Calculated properties

Formula, Space group, Case, Functional, Remark, Result, observed
cadmium silicon diphosphide chalcopyrite, -, "+1.5% biaxial strain in the (001) plane, other dimensions held", DFT-r2SCAN, -, hole effective mass (harmonic mean over directions) 0.285 m_e; strain energy Es 5.335 meV atom⁻¹; mean in-plane stress (negative in compression) 2.597 GPa, "unstrained CdSiP2 (chalcopyrite, I-42d): hole mass = 0.7 m_e"
Y6Si2PTe3, C2/m, +1% biaxial strain in the (001) plane, DFT-r2SCAN, -, density of electronic states g(E) within roughly 0.4 eV on either side of the Fermi level 0.230 states/eV per atom; strain energy Es 2.133 meV atom⁻¹; mean in-plane stress (negative in compression) 1.273 GPa, -
Co2CeBaO6, P4/mmm, -, MS-PBEl, doubtful, net spin moment 0.00 μ_B/atom, -
Ga3CuSc2, P3m1, -, DFT-r2SCAN, -, E_form -0.64 eV/atom, -